Calculated properties

1. Sc4MgPd3 in P4/mmm: DFT-r2SCAN real permittivity ε′ at 633 nm -2.4, ε2 at 633 nm 7.4